According to hybrid DFT (HSE06), a neutral lithium interstitial defect (Liᵢ) in orthorhombic GaInN₄Sc₂ in Pmmm, #47 (supercell size: 32 atoms, reference: pure elements) (remark: doubtful: it includes the strain energy of another functional's geometry) has a defect formation energy of 2.2 eV.
According to r²SCAN+rVV10, chromium substituting for tantalum (CrTa) in thoreaulite (O₆SnTa₂) (site fraction 1/8) (remark: doubtful: it includes the strain energy of another functional's geometry) has a substitution energy E_sub of 4.9 eV.
At the PET-OMAD-S+D3(BJ) (machine-learned potential) level, tetragonal AuBr₇Cs₂ in I4/mmm, #139 shows a volume of 33 Å^3/atom.
At the OFR2 level, a neutral calcium-on-copper antisite (CaCu) in tetragonal CaCu₂Mg₂ in I4/mmm, #139 (supercell size: 25 atoms, reference: pure elements) (remark: doubtful: it includes the strain energy of another functional's geometry) shows a defect formation energy of 1.5 eV.
According to DFT (PBEsol), orthorhombic BaGe₂Ru₂(1 0 0) in Fddd, #70 (7.9 Å thick film) has a surface energy σ of 1.4 J m-2.
According to PBEsol+DMFT, Co substituting for Ru in RuI3 in P-31m (1 in 6) has a max. long-lived d moment (PM state) of 0.659 μ_B and a largest instantaneous d-electron local moment of 1.503 μ_B.
At the HSEsol level, tetragonal Cl₂FPb in I4/mmm, #139 shows a directional harmonic mean hole mass ⟨1/mh*⟩⁻¹ of 0.478 mₑ.
According to hybrid DFT (HSE06), Ga4N3As in Pm has an electronic DOS in a window of about ±0.4 eV centered on the Fermi energy of 0.031 states/eV per atom.
At the DFT (PBEsol) level, trigonal C₂MoV(10-10) in P-3m1, #164 (5.0 Å thick film) shows an electronic DOS in a window of about ±0.2 eV centered on the Fermi energy of 0.458 states/eV per atom.
At the SOGGA level, a (100)-oriented slab of Cu₂Si₂Yb (~8 Å thick, outermost Cu replaced by Pt) (remark: 4f levels left out) shows a calculated band gap of 0.0 eV.
At the hybrid DFT (HSE06) level, a neutral gallium vacancy defect (VGa) (4-fold site) in tetragonal CuGa₃La₂Zn₄ in P-4m2, #115 (30-atom supercell) shows an electronic DOS in a window of about ±0.4 eV centered on the Fermi energy of 0.414 states/eV per atom.
According to DFT (r2SCAN), rhombohedral Pb₄S₂SeTe(10-10) in R-3m, #166 (5.0 Å thick film) has an electron affinity χ of 3.8 eV.
According to MS1, iridium substituting for platinum (IrPt) in tetragonal Al₅Pt in I4/mcm, #140 (site fraction 1/4) (remark: doubtful) has an electronic DOS in a window of about ±0.4 eV centered on the Fermi energy of 0.265 states/eV per atom.
At the hybrid DFT (HSE06) level, a neutral nitrogen vacancy defect (VN) in hexagonal Hf₄InMgN₂ in P-6m2, #187 (supercell size: 32 atoms, reference: pure elements) (remark: doubtful: it includes the strain energy of another functional's geometry) shows a defect formation energy of 4.2 eV.
According to DFT (r2SCAN), tetragonal Br₄Cl₂Rb₂Te in I4/m, #87 has a volume of 34 Å^3/atom.
According to HSE06+D3, a two-dimensional structure of monoclinic MgO₄Sn₃ in C2/m, #12 (1L nanosheet) has a calculated band gap of 3.1 eV.